Computed values

## Sb2Al3As5 in R3m, no. 160
DFT-PBE results
density of states within about 0.2 eV of the Fermi energy: 0.312 states/eV per atom

## ZrHfN2 in P4/mmm, no. 123
DFT-PBEsol results
density of states within about 0.2 eV of the Fermi energy: 0.300 states/eV per atom
mean magnitude of the group velocity on the Fermi surface: 10.44 10⁵ m/s

## RbScCuN2 in P-4m2, no. 115
DFT (LDA) results
density of states within about 0.2 eV of the Fermi energy: 0.688 states/eV per atom

## CoPt2NiGe4 in Pm, +1.6% uniaxial strain along [100], other dimensions held
vdW-DF-C09 results
density of states within about 0.2 eV of the Fermi energy: 0.374 states/eV per atom
energy relative to the unstrained structure: 2.838 meV atom⁻¹
σ_uniaxial (tensile > 0): 3.582 GPa

## Fe4CoO5 in I4/mmm, no. 139, +4.5% [110]/[001] shear strain
AM05 results
remark: doubtful: the cells may differ in a second way, such as a distortion that only some of them made, so their differences needn't come from the stated change
density of states within about 0.2 eV of the Fermi energy: 0.619 states/eV per atom
spin polarisation near the Fermi level: -88.50 %
maximum site-projected spin moment: 3.710 Bohr magnetons

## Si5C3 in Cm, -2.4% biaxial strain in the (001) plane
DFT (r2SCAN) results
density of states within about 0.2 eV of the Fermi energy: 0.107 states/eV per atom
energy relative to the unstrained structure: 13.30 meV atom⁻¹
mean biaxial stress (tension positive): -7.671 GPa

## PdBr2, two-dimensional crystal
rSCAN results
density of states within about 0.2 eV of the Fermi energy: 2.036 states/eV per atom

## CsCl-type CoAl
optB86b-vdW results
density of states within about 0.2 eV of the Fermi energy: 0.418 states/eV per atom
mean magnitude of the group velocity on the Fermi surface: 2.949 10⁵ m/s

## Ge3Si2C in P3m1, no. 156, -1% biaxial strain parallel to (0001)
GFN1-xTB (tight binding) results
density of states within about 0.2 eV of the Fermi energy: 0.096 states/eV per atom
energy relative to the unstrained structure: 2.000 meV atom⁻¹
mean biaxial stress (tension positive): -1.620 GPa

## Ru3Pt in Pm-3m
DFT-PBE results
density of states within about 0.2 eV of the Fermi energy: 0.974 states/eV per atom
mean magnitude of the group velocity on the Fermi surface: 6.223 10⁵ m/s

## Ti3PtSi4 in Pm, no. 6
SCAN results
density of states within about 0.2 eV of the Fermi energy: 0.552 states/eV per atom

## SiIn in F-43m, no. 216
DFT-PBE results
density of states within about 0.2 eV of the Fermi energy: 0.712 states/eV per atom
mean magnitude of the group velocity on the Fermi surface: 6.619 10⁵ m/s
energy relative to the I-4m2 phase: 57.03 meV atom⁻¹

## C15 MgZn2 in Fd-3m, no. 227, -1% biaxial strain parallel to (001)
DFT-PBEsol results
density of states within about 0.2 eV of the Fermi energy: 0.232 states/eV per atom
energy relative to the unstrained structure: 1.840 meV atom⁻¹
mean biaxial stress (tension positive): -1.623 GPa

## Ni2Cu3Al2 in R3m, no. 160, -1% biaxial strain parallel to (0001)
DFT-PBEsol results
density of states within about 0.2 eV of the Fermi energy: 0.484 states/eV per atom
energy relative to the unstrained structure: 2.931 meV atom⁻¹

## TaTiCN in R3m, no. 160
WC results
density of states within about 0.2 eV of the Fermi energy: 0.328 states/eV per atom
mean magnitude of the group velocity on the Fermi surface: 6.804 10⁵ m/s

## TiTaCo6 in P4/mmm, no. 123, ε_[100] = +3%, uniaxial
PW91 results
density of states within about 0.2 eV of the Fermi energy: 1.081 states/eV per atom